previously adsorbate-free (10-10) face of AlN loaded with 2.2 HBr per square nanometer, simulation cell with a 0.93 nm² cross-section parallel to the surface by r²SCAN+rVV10 (remark: from a provisional projection) => mean ICOHP per H-N bond, added H with 1 N neighbors -8.50 eV, mean H-N bond order (ICOBI) for added H bonded to 1 N 0.82